| Crystal | System | Method | Result |
|---|---|---|---|
| (101) surface of α-cristobalite SiO<sub>2</sub> with 4.9 Q³ silanols per nm² | reaction O-Si(SiCl3)Cl2* + Me2NNH2 → O-Si(SiCl3)Cl(NHNMe2)* + HCl (co-reactant's ligand exchange; following O-H* + Si2Cl6 → O-Si(SiCl3)Cl2* + HCl; the grafted Si is bonded to one O of the surface; SiCl3 = trichlorosilyl), simulation cell of area 1.63 nm² | r2SCAN+rVV10 | d(Si–N) of the new bond in the product 1.72 Å; d(H–O) of the new bond in the product 0.99 Å |
| chlorine-terminated silicon (111) with one Si-Cl bond per top-layer atom | etch step (*Si)3SiCl + NH3(g) → (*Si)3Si(NH2) + HCl(g) (NH3 replacing Cl), in-plane cell area of 1.15 nm² | r2SCAN+rVV10 | d(Si–N) of the new bond in the product 1.71 Å |